DFT results

crystal & space group & case & method & remark & highest phonon wavenumber at q = 0 (without LO–TO splitting) [1/cm] \\
\hline
TiMnCoSn & F$\bar{4}$3m & +3% equibiaxial strain in (001) & PET-OMat-S (machine-learned potential) & without LO-TO splitting & 246 \\